[harmonic transition-state theory on optB88-vdW//rev-vdW-DF2] CH3CHCHC(CH3)O(ads) → CH3CCHC(CH3)O(ads) + H(ads) on IrAl(110) with mixed Al/Ir termination (remark: the same calculation in rev-vdW-DF2 missed its lab check on barriers): log10(k1/s⁻¹), forward step, T = 200 °C = 4.9, log10(k1/s⁻¹), forward step, T = 300 °C = 6.4, log10(k1/s⁻¹), forward step, T = 400 °C = 7.5, log10 of the reverse rate constant in s⁻¹ at 300 °C, per site at unit coverages = 3.7, log10 of the reactive sticking probability at 300 °C = 0.0